crystal, case, theory, remark, gallium-71 quadrupolar coupling C_Q [MHz], electric field gradient asymmetry parameter
amorphous phase of InGaZnO4 (270 K/ps quench), "Ga atom (bonded to 4 O; 3.14 Å from the defect) at interstitial H (charge -1; as H on metal; nearest metals In at 1.8 Å, In at 2.8 Å, Zn at 3.1 Å, Ga at 3.1 Å and Zn at 3.3 Å)", DFT-r2SCAN, such values missed their lab check; a learned potential made the glass; usually not the lowest form at this charge, -15.1, 0.38